Computed values

compound  case  functional  remark  result
gaseous TiCl4(CO)⁻  doublet, anion of: carbonyltetrachlorotitanium  ωB97X-D3(BJ)  -  Hirshfeld charge q(Ti) 0.22 e; minimum Hirshfeld charge on a single Cl atom -0.34 e; maximum Cl partial atomic charge (Hirshfeld) -0.31 e; Hirshfeld (stockholder) charge of bound CO 0.05 e; Ti Hirshfeld spin population 0.87; Hirshfeld ρs per Cl atom 0.03
gaseous CH2tBu⁻  singlet, anion of: neopentyl radical  ωB97X-D3(BJ)  -  C-C bond length (min.) 1.533 Å; maximum C-C bond length 1.555 Å; shortest bond distance r(C–H) 1.102 Å; largest carbon–hydrogen bond length 1.115 Å
amorphous InGaZnO_x (In/Ga/Zn molar ratio 1/3/2)  O atom (bonded to 1 In, 1 Ga and 1 Zn; 2.15 Å from the defect) at an O vacancy (charge +2; the missing O was bonded to 3 Ga; nearest metals Ga at 1.7 Å, Ga at 1.9 Å, Zn at 3.1 Å, Zn at 3.3 Å and Ga at 3.4 Å)  HSE06 on r²SCAN geometries  such values missed their lab check; a learned potential made the glass; includes a lasting rearrangement of the glass; the sign means little, as η is near 1  ¹⁷O quadrupole coupling C_Q (eQV_zz/h) 5.43 MHz
layered hexagonal AlN with Zr donors on 12.5% of the cation sublattice and compensating metal-site vacancies on 4.17% of it, flat layers imposed  stress-free, one quasi-random Al40Zr6N48 cell  DFT-PBEsol  not checked against measurements  ΔE vs. wurtzite (B4) 111.6 meV per formula unit
initially bare Si0.5Ge0.5(100), with buckled dimers (p(2×2)), after adsorbing 8.2 Br per nm²  removal of one surface atom as GeBr(g), 1.23 nm² cell  HSE06//r²SCAN+rVV10  not checked against measurements; a rebuilt layer, which a real surface needn't reach; an upper bound; its electronic state is in doubt; one random arrangement of the alloy  ΔE_removal at the most favorable site found, with any ligands drawn from the surface 3.00 eV
Ce-substituted Pca2₁ HfO₂, 18.8% of cation sites  stress-free, one quasi-random Hf26Ce6O64 cell, uniform polarization reversal with the polar and spacer layers swapping roles  DFT (r2SCAN)  the same calculation in r2SCAN+rVV10 missed its lab check; another path to the same state is lower; real films switch at far lower fields  intrinsic switching field from the maximum slope of the energy path, forward 11.0 MV/cm; intrinsic coercive field from max. dE/dP along the path, backward switching 10.7 MV/cm
dissociation C₂H₄O₂S ⇌ C₂H₃O₂S⁻ + H⁺ in water  ligand, in any protonation state: thioglycolate  PBE0-D3(BJ)/SMD//B3LYP-D4 with 12 explicit outer waters  the method's mean absolute error on like measurements is 1.6 log units  −log Ka at 25 °C 4.1
O at an interstitial site in amorphous In-Ga oxide (In:Ga = 1:2 at. ratio)  at a site where it rests at charge 0 as a peroxide ion, with O bonded to Ga at 1.83 Å, In at 2.26 Å, and O bonded to In at 2.14 Å, In at 2.45 Å, Fermi level at the conduction band minimum, against ½O2  HSE06 (relaxed in HSE06)  a learned potential made the glass; not checked against measurements, and a related check on crystals missed; one site in one model  formation energy in charge state 0 0.98 eV